First-principles data

| Crystal | Space group | Case | Theory | Remark | ²⁷Al isotropic hyperfine coupling constant [MHz] | ²⁷Al anisotropic hyperfine constant b (A∥ = a + 2b) [MHz] |
|---|---|---|---|---|---|---|
| monoclinic HfO2 | P21/c | Al on Hf's site next to Lu on Hf's site, charge -1, spin 1/2, about C1 symmetry, nucleus: Al with 6 O at 1.85 to 2.16 Å, part of the defect, 1.89 Å from the atom with the most spin | r2SCAN on HSE06 geometries | this charge is never the stable one; the isotropic part lacks core polarization | -13.1 | 0.73 |
| α-alumina | - | vanadium dopant on an Al site, charge -1, spin 3/2, about C3 symmetry, nucleus: Al with 6 O at 1.80 to 2.00 Å, 3.23 Å from the atom with the most spin, mean of 3 alike | hybrid DFT (HSE06) | the isotropic part lacks core polarization | 3.61 | 0.61 |
| w-aluminum nitride | - | pair made of a vacancy on the N sublattice and a Hf dopant on an Al site (V_{N}–Hf_{Al}), charge +1, spin 1/2, about Cs symmetry, nucleus: Al with 3 N at 1.86 to 1.89 Å, 2.98 Å from the atom with the most spin | hybrid DFT (HSE06) | the isotropic part lacks core polarization | -29.4 | -2.19 |
| HfSiO4 (hafnium silicate) | I41/amd | pair made of an Al dopant on a Si site and an Al dopant on a Si site (Al_{Si}–Al_{Si}), charge -1, spin 1/2, about Cs symmetry, nucleus: Al with 4 O at 1.72 to 1.73 Å, part of the defect, 3.29 Å from the atom with the most spin | PBEsol on HSE06 geometries | this charge is never the stable one; the isotropic part lacks core polarization | -6.50 | 0.28 |
| ordered Hf0.5Zr0.5O2 | Pc | pair made of a Ga dopant on a Hf site and an Al dopant on a Hf site (Ga_{Hf}–Al_{Hf}), polar orthorhombic phase, Hf and Zr in alternate (001) planes, charge -1, spin 1/2, about C1 symmetry, nucleus: Al with 6 O at 1.85 to 2.04 Å, part of the defect, 1.85 Å from the atom with the most spin | hybrid DFT (HSE06) | this charge is never the stable one; the isotropic part lacks core polarization | -31.0 | 1.32 |
| monoclinic zirconia | P21/c | pair made of a F dopant on an O site and an Al dopant on a Zr site (F_{O}–Al_{Zr}), charge +1, spin 1/2, on the O site with 3 Zr at a mean 2.09 Å, about C1 symmetry, nucleus: Al with 5 O at 1.85 to 1.98 Å, part of the defect, 2.93 Å from the atom with the most spin | hybrid DFT (HSE06) | a lower, rearranged state exists; the isotropic part lacks core polarization | -5.36 | 0.46 |
| Si2N2O (disilicon dinitride oxide) | Cmc21 | pair made of a B dopant on a Si site and an Al dopant on a Si site (B_{Si}–Al_{Si}), charge -1, spin 1/2, about C1 symmetry, nucleus: Al with 1 O at 1.71 Å and 3 N at 1.80 to 1.90 Å, part of the defect, 1.9 Å from the atom with the most spin | PBEsol on HSE06 geometries | the isotropic part lacks core polarization | -18.6 | 0.41 |